First-principles data

At the PET-MAD-S 1.6 (machine-learned potential) level, TiNbGeC (P6$_3$mc) shows a bulk modulus B$_0$ of 153 GPa.
At the PBEsol level, Sr4Ag3AuP2Sb2 (Imm2) shows a calculated band gap of 0.00 eV.
At the r2SCAN+SOC level, PdNi (Pm$\bar{3}$m) shows a calculated band gap of 0.00 eV.
At the r2SCAN level, chromium diphosphide (P6$_3$/mmc) shows a lowest ω$_{opt}$(Γ) (< 0 if imaginary) of 120.8 cm-1.
According to PBEsol, Sc2InGaN4 (Amm2) has an enthalpy of formation of -0.93 eV atom⁻¹.
According to MS-PBEl, MoAu$_2$Cu (P4mm) has a calculated band gap of 0.00 eV.
At the r2SCAN level, ZrPd (P4/nmm) shows an average volume per atom of 18.7 A^3/atom.
According to PBEsol, La$_3$CoSn (Pm$\bar{3}$m) has a DOS within ~0.2 eV of E$_F$ of 0.764 states/eV per atom.